Calculated properties

Q: What does DFT-LDA give for YCuBi2 in P4/nmm (remark: doubtful)?
A: The electronic DOS in a window of about ±0.2 eV centered on the Fermi energy is 0.348 states/eV per atom.

Task: estimate the HISS result for MgLaPd in #189.
Answer: electronic DOS in a window of about ±0.2 eV centered on the Fermi energy 0.586 states/eV per atom

Task: estimate the HISS result for the PdCu5Zn6 (010) surface in #65 (5.7 Å slab).
Answer: electronic DOS in a window of about ±0.2 eV centered on the Fermi energy 0.272 states/eV per atom

Task: estimate the DFT-LDA result for the YRuRhSn (110) surface in #216 (6.9 Å slab).
Answer: electronic DOS in a window of about ±0.2 eV centered on the Fermi energy 0.592 states/eV per atom

Task: estimate the DFT-LDA result for the Hf2TiNi (110) surface in #123 (11.0 Å slab).
Answer: electronic DOS in a window of about ±0.2 eV centered on the Fermi energy 1.162 states/eV per atom

Task: estimate the mBEEF result for the (100) surface of Ti2PdZn in I4/mmm (7.7 Å film).
Answer: electronic DOS in a window of about ±0.2 eV centered on the Fermi energy 1.265 states/eV per atom

Q: What does r2SCAN meta-GGA give for the CaPtP (11-20) surface in #187 (16.1 Å slab)?
A: The electronic DOS in a window of about ±0.2 eV centered on the Fermi energy is 0.479 states/eV per atom.

Q: What does HSE06 hybrid DFT give for Sc2S in #129?
A: The electronic DOS in a window of about ±0.2 eV centered on the Fermi energy is 0.532 states/eV per atom.

Task: estimate the HSE06 hybrid DFT result for the NbPtSi (110) surface in #62 (4.9 Å slab).
Answer: electronic DOS in a window of about ±0.2 eV centered on the Fermi energy 0.333 states/eV per atom

Task: estimate the r2SCAN meta-GGA result for CoNiCu3 in #107.
Answer: electronic DOS in a window of about ±0.2 eV centered on the Fermi energy 0.565 states/eV per atom, spin polarization ratio near the Fermi energy -47.97 % and largest single-site spin moment (m_max) 1.979 μ_B

Task: estimate the DFT-LDA result for the Ti3Cu2Ga (110) surface in #123 (5.9 Å slab).
Answer: electronic DOS in a window of about ±0.2 eV centered on the Fermi energy 1.297 states/eV per atom

Task: estimate the DFT-LDA result for the (100) surface of LaCoPO in P4/nmm (5.8 Å film).
Answer: electronic DOS in a window of about ±0.2 eV centered on the Fermi energy 0.339 states/eV per atom and largest single-site spin moment (m_max) 0.000 μ_B

Q: What does DFT-LDA give for the BaZnGa (010) surface in #62 (7.3 Å slab)?
A: The electronic DOS in a window of about ±0.2 eV centered on the Fermi energy is 0.813 states/eV per atom.

Q: What does r²SCAN+SOC give for the Sc3Rh (010) surface in #62 (4.2 Å slab)?
A: The electronic DOS in a window of about ±0.2 eV centered on the Fermi energy is 0.800 states/eV per atom.

Task: estimate the HSE12 result for the SrIrBN (100) surface in #129 (9.4 Å slab).
Answer: electronic DOS in a window of about ±0.2 eV centered on the Fermi energy 0.211 states/eV per atom

Task: estimate the DFT (PBEsol) result for the Pd2Te3 (11-20) surface in #166 (8.2 Å slab).
Answer: electronic DOS in a window of about ±0.2 eV centered on the Fermi energy 0.481 states/eV per atom

Q: What does r2SCAN meta-GGA give for the Y4ZnGa3 (010) surface in #44 (4.3 Å slab)?
A: The electronic DOS in a window of about ±0.2 eV centered on the Fermi energy is 0.934 states/eV per atom.

Task: estimate the MGGAC result for the (100) surface of TiPtAuCu in I-4m2 (7.8 Å film).
Answer: electronic DOS in a window of about ±0.2 eV centered on the Fermi energy 0.841 states/eV per atom

Task: estimate the DFT (PBEsol) result for the Ti3Fe2Al (101) surface in #123 (8.3 Å slab).
Answer: electronic DOS in a window of about ±0.2 eV centered on the Fermi energy 0.797 states/eV per atom

Task: estimate the r2SCAN meta-GGA result for the In3Te (001) surface in #62 (6.5 Å slab).
Answer: electronic DOS in a window of about ±0.2 eV centered on the Fermi energy 0.360 states/eV per atom

Q: What does r2SCAN meta-GGA give for a (100) film of FePtNi (about 8 Å thick (on the ordered crystal's own axes))?
A: The electronic DOS in a window of about ±0.2 eV centered on the Fermi energy is 0.787 states/eV per atom, the spin polarization ratio near the Fermi energy is -62.08 % and the largest single-site spin moment (m_max) is 3.267 μ_B.

Q: What does MS0 give for Mg2Pd3Sn in P-3m1?
A: The electronic DOS in a window of about ±0.2 eV centered on the Fermi energy is 0.342 states/eV per atom.

Task: estimate the r2SCAN meta-GGA result for the CrZn4 (110) surface in #87 (4.2 Å slab).
Answer: electronic DOS in a window of about ±0.2 eV centered on the Fermi energy 0.397 states/eV per atom, spin polarization ratio near the Fermi energy 1.71 % and largest single-site spin moment (m_max) 3.604 μ_B

Task: estimate the HSE06 hybrid DFT result for the Ni8SnAs2 (100) surface in #2 (4.1 Å slab).
Answer: electronic DOS in a window of about ±0.2 eV centered on the Fermi energy 0.406 states/eV per atom

Task: estimate the HSE06 hybrid DFT result for the Ti3MoN2 (100) surface in #12 (4.2 Å slab).
Answer: electronic DOS in a window of about ±0.2 eV centered on the Fermi energy 0.434 states/eV per atom

Q: What does vdW-DF2 give for the Ta4Ir (101) surface in #87 (9.0 Å slab)?
A: The electronic DOS in a window of about ±0.2 eV centered on the Fermi energy is 0.884 states/eV per atom.

Q: What does r2SCAN meta-GGA give for the Ti2TaBi (110) surface in #123 (7.4 Å slab)?
A: The electronic DOS in a window of about ±0.2 eV centered on the Fermi energy is 1.090 states/eV per atom.

Q: What does HSE06 hybrid DFT give for the LaRhGe2 (001) surface in #63 (8.7 Å slab)?
A: The electronic DOS in a window of about ±0.2 eV centered on the Fermi energy is 0.444 states/eV per atom.

Task: estimate the DFT (PBEsol) result for the La4PdAg3 (110) surface in #123 (7.9 Å slab).
Answer: electronic DOS in a window of about ±0.2 eV centered on the Fermi energy 1.158 states/eV per atom

Q: What does HSE03 give for the (100) surface of BaMnFeAs2 in I-4m2 (3.9 Å film)?
A: The electronic DOS in a window of about ±0.2 eV centered on the Fermi energy is 0.147 states/eV per atom, the spin polarization ratio near the Fermi energy is 100 % and the largest single-site spin moment (m_max) is 4.147 μ_B.

Q: What does r2SCAN meta-GGA give for the (001) surface of Ag3Te2 in P-421m (10.2 Å film)?
A: The electronic DOS in a window of about ±0.2 eV centered on the Fermi energy is 0.622 states/eV per atom.

Q: What does DFT (PBEsol) give for the CrB-type HfAl (110) surface in #63 (6.2 Å slab)?
A: The electronic DOS in a window of about ±0.2 eV centered on the Fermi energy is 1.315 states/eV per atom.